First-principles data

C15 YFe2 (Fd-3m), -4.5% biaxial strain in the (111) plane | GGA-PBE | volume 15.2 Å³ per atom
monoclinic zinc germanium nitride (P2₁/c, monoclinic) | GGA-PBE | mean electron mass 0.17 electron masses
orthorhombic AlBN₂ (Pmc2₁, orthorhombic), +2% [100] uniaxial strain | GGA-PBEsol | lattice constant a 2.873 Å | lattice constant b 4.999 Å | lattice constant c 4.541 Å | density 3.351 g/cm³ | mean distance to the nearest neighbour 1.663 Å | shortest distance from Al to its first shell of neighbours 1.850 Å
rutile tungsten dioxide | GGA-PBEsol | density 10.92 g/cm³ | mean distance to the nearest neighbour 1.966 Å | lattice constant a 4.954 Å | lattice constant c 2.675 Å | mean distance from the W site to its 6 nearest neighbours 2.013 Å [experiment: WO2 (monoclinic, P21/c): density = 10.82 g/cm³ (X-ray density)]